DFT results

Formula & Space group & Case & Method & ω at 50% κ_ph accumulation (100 nm grains) [cm^-1] & ω at 90% κ_ph accumulation (100 nm grains) [cm^-1] \\
\hline
Y3(BO3)S3 & #2 & at a temperature of 300 K & r²SCAN & 73 & 174 \\
Li2MnO2 & P-3m1 & at 300 K & r2SCAN+U & 119 & 370 \\
ZnCoF6 & #148 & at a temperature of 600 K & r2SCAN+U & 68 & 167 \\
Cu2ZnF8 & P21/c & at 300 K & r²SCAN & 50 & 170 \\
Cu2CoSiS4 & #121 & at a temperature of 600 K & r²SCAN & 54 & 118 \\
MgV4O10 & #2 & at a temperature of 300 K & r2SCAN+U & 93 & 240 \\
BaGd2S4 & Pnma & at 300 K & r2SCAN+rVV10 & 57 & 109 \\
Zn2(SO3)(SO4) & #2 & at a temperature of 300 K & r²SCAN & 51 & 267 \\